First-principles data

Task: estimate the LAK on r2SCAN geometries result for an O atom (bonded to 2 In and 1 Ga; 2.55 Å from the defect) at an O vacancy holding one H (charge +1; as H on metal; the missing O was bonded to 2 In and 2 Ga; nearest metals Ga at 1.9 Å, In at 2.2 Å, Ga at 2.6 Å, In at 2.8 Å and In at 3.5 Å) in InGaZnO4 (amorphous, quench rate = 270 K/ps) (remark: such values missed their lab check; a learned potential made the glass).
Answer: electric quadrupole coupling constant C_Q of the O-17 nucleus 4.44 MHz